PBE+D3(BJ) gives monoclinic CuTa2P3F3 (space group Cm) a ⟨d⟩ from the Cu site to its 2 NNs of 2.350 Å.